ordered PbSe<sub>0.25</sub>S<sub>0.75</sub> in Cmmm, #65; r2SCAN+rVV10; calculated band gap: 0.5 eV
CaGa<sub>5</sub> in I4/mmm, #139; r2SCAN; calculated band gap: 0.0 eV